DFT results

Task: estimate the PET-OMAD-S (machine-learned potential) result for Ge7C in Pmn21.
Answer: bulk modulus 78 GPa

Task: estimate the PBEsol result for cubic WO2 in Pa-3.
Answer: bulk modulus 313 GPa

Q: What does PBE give for hexagonal ordered Sr0.5Ca0.5O in P-6m2?
A: The bulk modulus is 87 GPa.

Task: estimate the PBE+D3(BJ) result for 2H-SnS2 in P-3m1.
Answer: bulk modulus 36 GPa
In the lab, it shows a bulk modulus of 29 GPa (berndtite, single crystal, linear P-V fit to 5 GPa, static compression).

Q: What does PET-MAD-S 1.6 (machine-learned potential) give for YInN2 in P4/mmm?
A: The bulk modulus is 161 GPa.

Q: What does PET-OMat-S (machine-learned potential) give for rhombohedral Y2Sc3N5 in R-3m?
A: The bulk modulus is 173 GPa.

Q: What does PET-OMat-S (machine-learned potential) give for monoclinic ordered Si0.5Sn0.5 in C2/m?
A: The bulk modulus is 53 GPa.

Q: What does SevenNet-0 (machine-learned potential) give for tetragonal Cd3SeTe2 in I-4m2?
A: The bulk modulus is 36 GPa.